## BaSrPBr [R3m]
r2SCAN meta-GGA results
minimum optical phonon frequency ω_min at the Γ point (imaginary modes negative): 60.75 cm-1
lattice thermal conductivity at 300 K, averaged over x, y and z: 1.630 W m-1 K-1
lattice thermal conductivity perpendicular to the c axis at 300 K: 1.990 W m-1 K-1
lattice thermal conductivity κL along c at 300 K: 0.909 W m-1 K-1
average lattice thermal conductivity of the isotopically pure crystal at 300 K: 1.640 W m-1 K-1

## Hg2SiGeP4 [I-4]
DFT-LDA results
calculated direct gap Eg,dir: 0.787 eV